First-principles data

rhombohedral Zr2Nb3Fe [R-3m], substitutional Ru impurity at the Fe site, 1 in 4 by AM05 (remark: doubtful: it includes the strain energy of another functional's geometry) → energy of substitution -0.75 eV
triclinic Ge3STe2 [P1], substitutional As impurity at the S site (site 2 of 2), 1 in 8 by WC → calculated largest energy gap near the Fermi level 0.238 eV, calculated occupied-unoccupied gap 0.000 eV
(10-10) C14 Laves phase TiCr2 surface, 12.5 Å film by GGA-PBEsol → calculated band gap 0.00 eV
orthorhombic Ba2GaSi3 [Fmmm] by HSE12s → near-Fermi-level density of states (DOS, window half-width ≈ 0.4 eV) 0.412 states/eV per atom
(100) tetragonal ScNi2Ge2 surface [I4/mmm], 3.9 Å film by r2SCAN meta-GGA → γ_surf 1.48 J/m2
rhombohedral Ba3Ag2 [R-3], substitutional Li impurity at the Ag site, 1 in 12 by HSE06 hybrid DFT → energy of substitution 0.59 eV
(10-10) hexagonal Hf3AuCu2Zn3 surface [P-62m], 12.0 Å film by GGA-PBEsol → γ_surf 2.39 J/m2
monoclinic Nb2Ru7Al5 [P2/m], neutral vacant Ru site (site 1 of 4), 28-atom cell, from the pure elements by GGA-PBEsol → E_f 1.81 eV
InGa3PAs3 [R3m], neutral As-on-P antisite, 32-atom cell, from the pure elements by PET-OMAD-S (machine-learned potential) → E_f 0.03 eV
Lu6Al2N [Fm-3m] by r2SCAN meta-GGA → near-Fermi-level density of states (DOS, window half-width ≈ 0.4 eV) 0.717 states/eV per atom, Voigt–Reuss–Hill shear modulus 50.52 GPa, E_VRH 123.5 GPa, elastic stiffness constant C11 125.7 GPa, elastic stiffness constant C12 48.36 GPa, elastic stiffness constant C44 60.41 GPa
LaZnSi [I41md], (110) surface, 4.5 Å film by GGA-PBEsol → work function 3.18 eV
(100) tetragonal HfRhPtIn surface [I-4m2], 6.3 Å film by r2SCAN+SOC → near-Fermi-level density of states (DOS, window half-width ≈ 0.2 eV) 0.754 states/eV per atom
CaAuZn3 [Cmcm], (110) surface, 10.2 Å film by DFT-LDA → work function 3.61 eV
(100) monoclinic Pd8Au2Te surface [C2/m], 20.6 Å film by BLYP → work function 4.73 eV
RaGa2SiSe6 [P1], neutral H interstitial, 30-atom cell, from the pure elements by r2SCAN meta-GGA → E_f 2.19 eV
monoclinic CuAgZnSiSe2Te2 [C2] by r2SCAN meta-GGA (remark: doubtful) → directionally averaged hole effective mass (harmonic mean) 0.208 m0